At the DFT-PBEsol level, a (11-20) film of PtB (about 9 Å thick, with Pd for the outermost Pt) (remark: doubtful) shows a near-Fermi-level density of states (DOS, window half-width ≈ 0.2 eV) of 0.274 states/eV per atom.